Simulation summary

ωB97X-D3(BJ) predicts that the gas-phase silylation reaction WCl$_{5}$ + SiH$_{2}$Cl$_{2}$ → W(SiHCl$_{2}$)Cl$_{4}$ + HCl has a 298 K reaction entropy at 1 bar of -13.6 J/(mol K) and a ΔZPE of reaction of -4.4 kJ/mol.
ωB97X-D3(BJ) predicts that the ligand-exchange pathway from TiBr4 + AlCl3 to TiBr3Cl + AlBrCl2 in the gas phase has a 298 K reaction entropy at 1 bar of 23.6 J/(mol K) and a ΔZPE of reaction of 0.1 kJ/mol.
ωB97X-D3(BJ) gives the gas-phase ligand exchange InF3 + Al(CH3)3 → In(CH3)F2 + Al(CH3)2F a 298 K reaction entropy at 1 bar of 19.4 J/(mol K) and a ΔZPE of reaction of 3.9 kJ/mol.
ωB97X-D3(BJ) predicts that the gas-phase protolysis MoO2F2 + HI → MoO2FI + HF has a 298 K reaction entropy at 1 bar of 3.5 J/(mol K) and a ΔZPE of reaction of 6.2 kJ/mol.
ωB97X-D3(BJ) predicts that the gas-phase ligand-exchange reaction MoO$_{2}$I$_{2}$ + Zn(C$_{2}$H$_{5}$)$_{2}$ → MoO$_{2}$(C$_{2}$H$_{5}$)I + Zn(C$_{2}$H$_{5}$)I has a 298 K reaction entropy at 1 bar of 6.4 J/(mol K) and a ΔZPE of reaction of 0.6 kJ/mol.
ωB97X-D3(BJ) predicts that the oxidative addition IrCl(CO)$_{3}$(g) + H$_{2}$(g) → IrH$_{2}$Cl(CO)$_{3}$(g) has a 298 K reaction entropy at 1 bar of -116.8 J/(mol K) and a ΔZPE of reaction of 18.5 kJ/mol.
ωB97X-D3(BJ) predicts that Al(CH$_{3}$)$_{2}$Cl + CH$_{3}$OH → Al(CH$_{3}$O)(CH$_{3}$)$_{2}$ + HCl (gas-phase protonolysis) has a 298 K reaction entropy at 1 bar of -15.6 J/(mol K) and a ΔZPE of reaction of -10.1 kJ/mol.
ωB97X-D3(BJ) gives the gas-phase silylation MoOF4 + Si2H6 → MoO(SiH3)F3 + SiH3F a 298 K reaction entropy at 1 bar of 17.2 J/(mol K) and a ΔZPE of reaction of 1.9 kJ/mol.
ωB97X-D3(BJ) predicts that the oxidative addition Ni(CO)$_{3}$(g) + CH$_{3}$OH(g) → NiH(CH$_{3}$O)(CO)$_{3}$(g) (remark: the path may end in a higher isomer of the product) has a 298 K reaction entropy at 1 bar of -148.4 J/(mol K) and a ΔZPE of reaction of -5.7 kJ/mol.
ωB97X-D3(BJ) predicts that the gas-phase ligand exchange Al(N(CH3)2)3 + BH3 → AlH(N(CH3)2)2 + BH2N(CH3)2 has a 298 K reaction entropy at 1 bar of 26.2 J/(mol K) and a ΔZPE of reaction of 8.5 kJ/mol.
ωB97X-D3(BJ) predicts that the insertion SiCl$_{4}$(g) + SiF$_{2}$(g) → SiCl$_{3}$SiClF$_{2}$(g) has a 298 K reaction entropy at 1 bar of -148.4 J/(mol K) and a ΔZPE of reaction of 7.2 kJ/mol.
ωB97X-D3(BJ) gives the gas-phase reaction Hf(CH3O)3Cp + cyclo[NHSiH2NHSiH2] → Hf(cyclo[NSiH2NHSiH2])(CH3O)3 + CpH (second reactant: a molecular model of a silazane ring of two Si; surface modeled: silicon nitride) (remark: a structure keeps a stray imaginary mode) a 298 K reaction entropy at 1 bar of 28.1 J/(mol K) and a ΔZPE of reaction of -3.7 kJ/mol.
ωB97X-D3(BJ) predicts that the gas-phase oxidative addition Ru(cod)(CO)2 + H2 → RuH2(cod)(CO)2 (cod: 1,5-cyclooctadiene) has a 298 K reaction entropy at 1 bar of -130.2 J/(mol K) and a ΔZPE of reaction of 20.9 kJ/mol.
ωB97X-D3(BJ) predicts that the gas-phase ligand-exchange reaction MoF$_{6}$ + AlI$_{3}$ → MoF$_{5}$I + AlFI$_{2}$ has a 298 K reaction entropy at 1 bar of 28.5 J/(mol K) and a ΔZPE of reaction of -1.4 kJ/mol.
ωB97X-D3(BJ) predicts that the gas-phase ligand-exchange reaction ZrCl$_{4}$ + SiH$_{2}$Cl$_{2}$ → ZrHCl$_{3}$ + SiHCl$_{3}$ has a 298 K reaction entropy at 1 bar of 9.1 J/(mol K) and a ΔZPE of reaction of -4.2 kJ/mol.
ωB97X-D3(BJ) gives the gas-phase reaction SiCl(CH3)3 + Si(NH2)(OSiH3)3 → Si(CH3)3(NH2) + SiCl(OSiH3)3 (second reactant: a molecular model of an amino group on oxide; surface modeled: silicon oxynitride) a 298 K reaction entropy at 1 bar of 18.7 J/(mol K) and a ΔZPE of reaction of -1.7 kJ/mol.
ωB97X-D3(BJ) gives the gas-phase protolysis Ir(EtCp)(chd) + HCOOH → Ir(HCOO)(chd) + EtCpH (EtCpH: 1-ethylcyclopentadiene, chd: 1,3-cyclohexadiene) a 298 K reaction entropy at 1 bar of 23.0 J/(mol K) and a ΔZPE of reaction of -3.2 kJ/mol.
ωB97X-D3(BJ) gives the gas-phase silylation reaction MoO$_{2}$F$_{2}$ + SiH$_{2}$Cl$_{2}$ → MoO$_{2}$(SiHCl$_{2}$)F + HF (remark: a species has a lower, rearranged form) a 298 K reaction entropy at 1 bar of -8.4 J/(mol K) and a ΔZPE of reaction of -2.6 kJ/mol.
ωB97X-D3(BJ) gives the protolytic cleavage of a ligand from TiI4 by CH3CH(CH3)OH yielding Ti(CH3CH(CH3)O)I3 and HI in the gas phase a 298 K reaction entropy at 1 bar of 1.5 J/(mol K) and a ΔZPE of reaction of -12.9 kJ/mol.
ωB97X-D3(BJ) gives the gas-phase reaction MoO2Br2 + Si(NH2)4 → MoO2(NHSi(NH2)3)Br + HBr (second reactant: a molecular model of an amino group; surface modeled: silicon nitride) (remark: the pair has a much lower bound form, so the molecule may stay on the site instead; the new group bends back onto the metal, which a surface may not allow) a 298 K reaction entropy at 1 bar of -25.4 J/(mol K) and a ΔZPE of reaction of -8.5 kJ/mol.
ωB97X-D3(BJ) predicts that the gas-phase silylation Mo(CH2CHCH2)Cp(CO)2 + Si2H6 → Mo(SiH3)Cp(CO)2 + SiH3CH2CHCH2 has a 298 K reaction entropy at 1 bar of 41.7 J/(mol K) and a ΔZPE of reaction of -2.4 kJ/mol.
ωB97X-D3(BJ) gives the protonolysis reaction IrF$_{6}$ + CH$_{3}$CH(CH$_{3}$)OH → Ir(CH$_{3}$CH(CH$_{3}$)O)F$_{5}$ + HF in the gas phase a 298 K reaction entropy at 1 bar of -9.4 J/(mol K) and a ΔZPE of reaction of -8.0 kJ/mol.
ωB97X-D3(BJ) gives the gas-phase oxidative addition Rh(C2H4)Cp + HI → RhH(C2H4)CpI a 298 K reaction entropy at 1 bar of -147.9 J/(mol K) and a ΔZPE of reaction of 15.4 kJ/mol.
ωB97X-D3(BJ) predicts that the gas-phase ligand-exchange reaction MoO$_{2}$F$_{2}$ + BH$_{3}$ → MoH(O)$_{2}$F + BH$_{2}$F has a 298 K reaction entropy at 1 bar of 21.4 J/(mol K) and a ΔZPE of reaction of 2.6 kJ/mol.